First-principles data

## Pd5CuIn2 [#55]
r²SCAN results
interband part of Im ε(ω) at a photon energy of 0.5 eV: 37
interband part of Im ε(ω) at a photon energy of 0.75 eV: 32
interband part of Im ε(ω) at a photon energy of 1 eV: 33
interband part of Im ε(ω) at a photon energy of 1.25 eV: 42
interband part of Im ε(ω) at a photon energy of 1.5 eV: 39
interband part of Im ε(ω) at a photon energy of 2 eV: 21